First-principles data

Crystal, Case, Functional, "Maximally elongated Cu–Cu bond length, 0% strain [angstrom]", "Radius of the largest cavity at a strain of 0%, from its centre to the nearest nucleus [angstrom]"
Σ3 (11-1)/(-1-15)[1-10] asymmetric tilt grain boundary in fcc Cu, "strained perpendicular to the boundary plane at 0 K, in-plane lattice constants frozen, 39-site cell, smallest lateral dimension 2.5 Å, interboundary distance 14 Å, ENCUT 450 eV, strain from the clean-bicrystal length", r2SCAN, 2.74, 1.8